Calculated properties

r2SCAN+D4 gives S in I4/mmm a computed bandgap energy of 0.00 eV. Experiment gives S (Fddd) a band gap of 2.6 eV (300 K). DFT-HSE06 gives double perovskite LiLa2TaO6 a computed bandgap energy of 5.64 eV. GW (G0W0@r2SCAN) predicts that Sr2ZrTiO6 in P4/mmm, tetragonal (on the lattice of Ba2ZrTiO6) has a computed bandgap energy of 3.43 eV. DFT-r2SCAN gives Cs2Cu2HfSe4 in C222, orthorhombic a computed bandgap energy of 2.12 eV. TASK gives Rb2SrZn2S4 in C2/m, monoclinic a computed bandgap energy of 3.97 eV. DFT (LDA) predicts that MgCuSb2 in P4/nmm, tetragonal has a computed bandgap energy of 0.00 eV. TM predicts that CoPtCu5 in R3m, rhombohedral (+2.4% biaxial strain in the (0001) plane) has a computed bandgap energy of 0.00 eV. OFR2 gives Hf2Nb7C6 in P1, triclinic a computed bandgap energy of 0.00 eV. RS-DDH gives CdSn2ZnO4 in Imm2, orthorhombic a computed bandgap energy of 1.54 eV. DFT-r2SCAN predicts that Ta2C in Pnma, orthorhombic (on the lattice of Mo2C) has a computed bandgap energy of 0.00 eV. Measurements on unstrained Ta2C (hexagonal L'3 type, P63/mmc) find a band gap of 0 eV (a metal, no gap). evGW@r2SCAN predicts that Ba3SrTaNbO9 in P3m1, trigonal (+2% biaxial strain in the (0001) plane) has a computed bandgap energy of 5.35 eV. DFT-r2SCAN predicts that Cd2HgC3N6 in C2/m, monoclinic has a computed bandgap energy of 1.63 eV. PBEsol+DMFT predicts that AgCo8 in I4/mmm has a computed bandgap energy of 0.00 eV. DFT-HSE06 gives Mg4Pd3Cu in Cmcm, orthorhombic a computed bandgap energy of 0.00 eV. HSE06+D3(BJ) predicts that C8H7ClO2Ru in P-1 has a computed bandgap energy of 3.99 eV. DFT-HSE06 gives MnZnF4 in P-1 (remark: not the ground state) a computed bandgap energy of 3.76 eV. DFT-HSE06 predicts that BaZnO2 in P3121 has a computed bandgap energy of 3.98 eV. PBE0 gives HgZn4S2Te3 in R3m, rhombohedral a computed bandgap energy of 0.93 eV. HISS+SOC gives Cs2AgAuS2 in P-6m2 (P-6m2 order with 0% unlike pairs) a computed bandgap energy of 0.71 eV. MN12-SX predicts that RaPtCl6 in R-3m, rhombohedral (+1.5% biaxial strain in the (0001) plane, other dimensions held) has a computed bandgap energy of 3.35 eV. DFT-r2SCAN gives IrPtGe2Si2 in R-3m (on the lattice of IrNiGe2Si2) a computed bandgap energy of 0.00 eV. DFT-PBEsol gives an ultrathin sheet of USbAsO6 (+1% biaxial strain in its plane) a computed bandgap energy of 2.15 eV. DD-r2SCANH gives CsZnCdBO3Cl2 in R3, rhombohedral (at 0.5 GPa) a computed bandgap energy of 7.09 eV. MS1 predicts that Ba2CaTaO6 in C2/m (+0.5% biaxial strain in the (001) plane) has a computed bandgap energy of 0.00 eV. DFT-HSE06 predicts that PbMn2F6 in P-31m, trigonal (spins alternating (11-20) planes) has a computed bandgap energy of 4.71 eV. DFT-PBEsol gives ordered HfGa0.75Al0.25 in Pmm2, orthorhombic a computed bandgap energy of 0.00 eV. N12-SX predicts that GaAlPSb in Pmc21, orthorhombic (on the lattice of GaAlAsSb) has a computed bandgap energy of 0.89 eV. SOGGA predicts that VPd5 in Cmmm, orthorhombic (-0.8% biaxial strain in the (100) plane) has a computed bandgap energy of 0.00 eV. DFT-HSE06 gives Au8In2SnPbSb4 in Cmmm, orthorhombic a computed bandgap energy of 0.00 eV. DFT-r2SCAN gives Sc5Ga4 in C2/m, monoclinic (on the lattice of Sc5Pb4) a computed bandgap energy of 0.00 eV. DFT-HSE06 gives rock-salt ZnS in Fm-3m a computed bandgap energy of 0.71 eV. As measured, ZnS (cubic, F-43m) has a band gap of 3.68 eV (298 K). DFT-r2SCAN predicts that Ir4MgZnHf2 in I4/mmm, tetragonal has a computed bandgap energy of 0.00 eV.